First-principles data

Q: What does r2SCAN on HSE06 geometries give for the H_i–Ge_Al complex in sapphire (Al2O3) (charge +1, spin 1/2, about C1 symmetry, nucleus: Al with 6 O at 1.83 to 1.99 Å, 3.45 Å from the atom with the most spin) (remark: this charge is never the stable one)?
A: The quadrupole coupling eQVzz/h of ²⁷Al is -2.93 MHz and the net spin on the atom (in its Voronoi cell) is 0.005 electrons.

Task: estimate the r2SCAN on HSE06 geometries result for the point defect N_i in wurtzite AlN (charge +1, spin 1, about Cs symmetry, nucleus: Al with 4 N at 1.84 to 1.89 Å, 1.89 Å from the atom with the most spin, mean of 2 alike).
Answer: quadrupole coupling eQVzz/h of ²⁷Al 12.5 MHz and net spin on the atom (in its Voronoi cell) 0.026 electrons